Task: estimate the RPBE result for H2S adsorbed on bare Cu(100) (coverage 0.99 per nm², intact).
Answer: shortest adsorbate–surface S–Cu distance 2.50 Å